First-principles data

| crystal | system | method | remark | result |
|---|---|---|---|---|
| gaseous ZrCl2 | - | PBE0-D3(BJ) | a ground state's spin is unsure | Zr-L bond length (L bound through Cl) 2.345 angstrom; intrinsic atomic orbital partial charge on the central zirconium 0.81 e; net atomic charge of the central zirconium atom by Bader partitioning 1.37 e |
| reactant-side complex along the gas-phase abstraction path from ZrCl4 + SiH3 to ZrCl3 + SiH3Cl | spin doublet | ωB97X-D3(BJ) | - | Zr-Cl internuclear distance for the bond broken in going from reactants to products 2.33 angstrom; Zr–Cl Mayer BO (bond cleaved in the reaction) 1.07; silicon–chlorine distance for the bond that the reaction forms 3.31 angstrom; Mayer bond order of the Si–Cl bond formed in the reaction 0.04 |
| prereaction complex for gas-phase formation of Zr(OOH)Cl3 and HCl from ZrCl4 and H2O2 by protonolysis | spin singlet | ωB97X-D3(BJ) | - | Zr-Cl internuclear distance for the bond broken in going from reactants to products 2.37 angstrom; Zr–Cl Mayer BO (bond cleaved in the reaction) 0.96; H-O internuclear distance for the bond broken in going from reactants to products 0.98 angstrom; H–O Mayer BO (bond cleaved in the reaction) 0.93; zirconium–oxygen distance for the bond that the reaction forms 2.38 angstrom; Mayer bond order of the Zr–O bond formed in the reaction 0.29 |
| intermediate formed when ZrCl4 undergoes gas-phase ligand exchange with BH3 to yield ZrHCl3 and BH2Cl | singlet state, old and new bonds both present | ωB97X-D3(BJ) | - | Zr-Cl internuclear distance for the bond broken in going from reactants to products 2.56 angstrom; Zr–Cl Mayer BO (bond cleaved in the reaction) 0.51; B-H internuclear distance for the bond broken in going from reactants to products 1.24 angstrom; B–H Mayer BO (bond cleaved in the reaction) 0.74; zirconium–hydrogen distance for the bond that the reaction forms 2.17 angstrom; Mayer bond order of the Zr–H bond formed in the reaction 0.22 |
| gaseous ZrCl2(OtBu)⁻ | singlet, anion of: (tert-butoxo)dichlorozirconium | ωB97X-D3(BJ) | - | centre-to-ligand Zr–Cl distance 2.415 angstrom; r(Zr-O) 1.923 angstrom; angle subtended at Zr by two Cl atoms 127 deg; angle Cl-Zr-O 117 deg |
| gaseous ZrCl3(acac)⁺ | doublet, cation of: (acetylacetonato)trichlorozirconium | ωB97X-D3(BJ) | - | centre-to-ligand Zr–Cl distance 2.296 angstrom; shortest Zr–O bond length (central atom to ligand) 2.201 angstrom; maximum centre-to-ligand Zr–O distance 2.275 angstrom; smallest Cl–Zr–Cl bond angle 103 deg; largest Cl–Zr–Cl bond angle 116 deg; Cl-Zr-O bond angle (min.) 86 deg |